When the reaction [C3H4F3S]* + HfCl4 → Cl* + [C3H4F3S]HfCl3 at a full inhibitor layer of CF3C2H4SH (bound by CF3C2H4SH + OH* → C3H4SF3* + H2O; 3.3 per nm²), less one molecule per cell, on amorphous HfO2 with 6.7 OH per 100 Å² of surface (1.19 nm² surface unit cell) is calculated with ωB97M-V//r2SCAN+rVV10 (remark: not checked against measurements; one patch of a glass that a learned potential made), the E(separated products) − E(separated reactants) is 0.72 eV.
We ran transition-state theory on rev-vdW-DF2//r2SCAN+rVV10 on (1,3-cyclohexadiene)(p-cymene)ruthenium adsorbed on a full inhibitor layer of butanethiol (bound by BuSH → C4H9S* + ½ H2; 5.6 per nm²) on TiN (100), bare (10 Pa gas pressure, 1.78 nm² cell) (remark: not checked against measurements; its electronic state is in doubt; the reference layer relaxed to a lower form; with estimated vibrations) and found that its log10 of the equilibrium site occupancy (fraction of sites) by the intact molecule at 250 °C, neglecting reactions is -11.2.
When the reaction [C4H11O3Si]H* + MoCl5 → [C4H11O3Si]MoCl4* + HCl at a full inhibitor layer of butyltrihydroxysilane (bound by Si(nBu)(OH)3 → SiC4H11O3* + ½ H2; 5.2 per nm²) on bare Mo(110) surface (1.54 nm² surface unit cell) is calculated with optB88-vdW//r2SCAN+rVV10 (remark: not checked against measurements; a product has no bond to the surface, and might desorb; the reference layer relaxed to a lower form), the E(separated products) − E(separated reactants) is -0.50 eV.
We ran transition-state theory on rev-vdW-DF2//r2SCAN+rVV10 on the reaction [C6H5N]H* + Mo(NMe2)4 → [C6H5N]Mo(NMe2)3* + HNMe2 (Mo(NMe2)4 = tetrakis(dimethylamido)molybdenum) at a full inhibitor layer of aniline (bound by aniline → C6H6N* + ½ H2; 2.7 per nm²), less one molecule per cell, on bare W(110) surface (10 Pa gas pressure, 1.48 nm² cell) (remark: not checked against measurements; its electronic state is in doubt; with estimated vibrations) and found that its log10 of the net rate per site in s⁻¹ at 150 °C, ignoring competing reactions is -9.1, its log10 of the net rate per site in s⁻¹ at 250 °C, ignoring competing reactions is -8.5 and its log10 of the net rate per site in s⁻¹ at 350 °C, ignoring competing reactions is -8.1.